Au2GeBi2 (P-1) | r²SCAN (remark: doubtful: it includes the strain energy of another functional's geometry) | enthalpy of formation: 0.1 eV atom⁻¹
Sc5ZrAu4 (P4/mmm) | SevenNet-l3i5 (machine-learned potential) | enthalpy of formation: -0.7 eV atom⁻¹
Rb2VCl3F (Immm) | HSE (remark: not the ground state) | enthalpy of formation: -2.3 eV atom⁻¹
KBr3 (P-1) | GGA-PBEsol | enthalpy of formation: -1.1 eV atom⁻¹